Simulation summary

Li<sub>2</sub>Er<sub>2</sub>B<sub>2</sub>SeO<sub>10</sub>(100) surface (space group P2<sub>1</sub>/c) by DFT-r2SCAN → surface formation energy 0.81 J/m²
Nb<sub>4</sub>CoGe (space group P4/mcc) by DFT-r2SCAN → density 8.53 g/cm3, energy above the convex hull of competing phases 34 meV per atom, cohesive energy of the solid 5.97 eV atom⁻¹, N(E<sub>F</sub>) 0.81 per eV per atom
Ra<sub>2</sub>Mn<sub>2</sub>Bi<sub>2</sub>O (space group P6<sub>3</sub>/mmc) by r2SCAN+rVV10 → bulk modulus B<sub>0</sub> 42 GPa
BaCdS2 (space group Pnma) by G0W0@r2SCAN → onset of fast impact ionization (II) by conduction electrons in one-shot GW 8.49 eV, calculated G0W0 quasiparticle gap used in the ionisation rate calculation 3.18 eV, one-shot GW lifetime of electrons 15 eV above the bottom of the conduction band 0.62 fs
ThMnCo<sub>4</sub>(010) surface (space group Cmmm) by DFT-r2SCAN → surface formation energy 1.71 J/m²
Hf2AuSb3 (space group P-4m2) by DFT-r2SCAN → cell volume per atom 22.7 Å³/atom
BS (space group R3m) by HSE06+D3 → calculated minimum direct band gap 4.16 eV, density 2.71 g/cm3, energy above the convex hull of competing phases 7 meV per atom
ZnBe<sub>3</sub>Te<sub>4</sub>(210) surface (space group P-43m) by r2SCAN+rVV10 → surface formation energy 0.69 J/m²
Zr6Ru7Al16 (space group Fm-3m) by DFT-r2SCAN → maximum atomic magnetic moment μ<sub>max</sub> 0.20 μB, magnetization 0.00 T, absolute value of the spin polarization at E<sub>F</sub> 0.00 %, energy gain of the FM state over the most stable alternative spin configuration -5 meV per magnetic atom
MnFe<sub>2</sub>Ga<sub>3</sub> (space group P4/mmm) by DFT-r2SCAN → density 7.85 g/cm3, energy above the convex hull of competing phases 31 meV per atom, cohesive energy of the solid 3.64 eV atom⁻¹, N(E<sub>F</sub>) 0.41 per eV per atom
CaLaN4 (space group C2) by r2SCAN, harmonic → min ω<sub>opt</sub>(Γ) (r2SCAN, < 0 if imaginary) 139 cm^-1, highest zone-centre mode frequency from r²SCAN, neglecting LO–TO splitting 1477 cm^-1, lowest r2SCAN phonon frequency at zone-boundary points q = G/2 (negative if imaginary) 55 cm^-1, frequency of the leading phonon instability in r²SCAN (negative, 0 if no mode is unstable) 0 cm^-1, ω<sub>max</sub> (r2SCAN) 1477 cm^-1, r²SCAN mean phonon frequency 374 cm^-1
Ta<sub>2</sub>NbC<sub>3</sub> (space group Immm) by the bands' velocities (r2SCAN, with PBEsol's spin-orbit correction) → r2SCAN plasma frequency 7.45 eV
Ba<sub>2</sub>SrSn<sub>2</sub>O<sub>7</sub> (space group I4/mmm) by DFT-HSE06 → calculated minimum direct band gap 4.22 eV
Cu<sub>3</sub>AsSe<sub>4</sub>(102) surface (space group I-42m) by DFT-r2SCAN → surface formation energy 0.29 J/m²
Sm<sub>4</sub>IrTl(311) surface (space group F-43m) by DFT-r2SCAN → surface formation energy 1.10 J/m²
Mg<sub>6</sub>Ge<sub>2</sub>Si (space group Immm) by DFT-HSE06 → calculated electronic band gap 0.52 eV
ThFe<sub>2</sub>Ge<sub>2</sub>(001) surface (space group I4/mmm) by DFT-r2SCAN → work function Φ 2.83 eV
cubic Laves phase LaNi<sub>2</sub> by DFT-r2SCAN → density 8.71 g/cm3, energy above the convex hull of competing phases 25 meV per atom, cohesive energy of the solid 4.66 eV atom⁻¹, N(E<sub>F</sub>) 0.50 per eV per atom
Y<sub>2</sub>C electride (space group R-3m) by r2SCAN+D4 → bulk modulus B<sub>0</sub> 66 GPa
Sc<sub>3</sub>CrO<sub>6</sub> (space group R-3) by DFT-HSE06 (remark: without scattering by spins) → phonon thermal conductivity along a at 300 K from the BTE with HSE06 force constants 19.65 W m-1 K-1, HSE06-BTE κ<sub>l</sub> ∥ b at 300 K 19.65 W m-1 K-1, lattice thermal conductivity along the c axis at 300 K (BTE, HSE06) 17.58 W m-1 K-1, direction-averaged LTC in the isotopically pure limit at 300 K (phonon BTE at the HSE06 level) 18.99 W m-1 K-1, κ<sub>L</sub> along the highest-κ<sub>L</sub> direction (BTE, HSE06, 300 K) 19.65 W m-1 K-1
ScNiGa2 (space group Cmcm), (112) surface, no spin by DFT-r2SCAN → surface formation energy 1.57 J/m²
Ag<sub>2</sub>SnSeS<sub>2</sub> (space group Cc), gap: HSE06, wavelength: 589, thickness: 500 by DFT-r2SCAN → calculated Kane energy at the minimum direct band gap 1.41 eV
BiSc(BO<sub>3</sub>)<sub>2</sub> (space group R-3) by r2SCAN's bands fitted to HSE06's (with spin-orbit coupling) → HSE06 band gap of the underlying bands, including spin–orbit coupling 4.28 eV
skutterudite Ge<sub>3</sub>Ir<sub>2</sub>Se<sub>3</sub> by phonons at Γ and the response to a field (r2SCAN) → static dielectric constant used in AMSET 19.1, effective polar phonon energy 26 meV
Sc<sub>7</sub>Si<sub>2</sub>Te<sub>2</sub> (space group Imm2) by r2SCAN+rVV10 (remark: the magnetic order is undecided) → maximum atomic magnetic moment μ<sub>max</sub> 0.38 μB, magnetization 0.00 T, absolute value of the spin polarization at E<sub>F</sub> 0.00 %, energy gain of the FM state over the most stable alternative spin configuration -1 meV per magnetic atom
Sr<sub>4</sub>TlSn<sub>3</sub> (space group Pmm2) by DFT-r2SCAN → formation energy per atom -0.74 eV atom⁻¹
Mg<sub>4</sub>CdSe<sub>5</sub> (space group R3m) by DFT-HSE06 → calculated electronic band gap 2.65 eV
AcIr<sub>2</sub>In<sub>2</sub>(110) surface (space group I4/mmm) by r2SCAN+rVV10 → work function Φ 3.89 eV
Au2InTe3 (space group Cc), (010) surface by r2SCAN+rVV10 → surface formation energy 0.36 J/m²
YNiSi (space group P4/nmm) by DFT-r2SCAN → G-modulus 54 GPa, Young's modulus of elasticity 137 GPa
TiFe6Al6 (space group Immm) by DFT-r2SCAN → density 5.19 g/cm3, energy above the convex hull of competing phases -1 meV per atom, cohesive energy of the solid 4.47 eV atom⁻¹, N(E<sub>F</sub>) 0.36 per eV per atom
MnRuAs (space group P-62m) by DFT-r2SCAN → density 8.66 g/cm3, energy above the convex hull of competing phases -73 meV per atom, cohesive energy of the solid 4.52 eV atom⁻¹, N(E<sub>F</sub>) 0.20 per eV per atom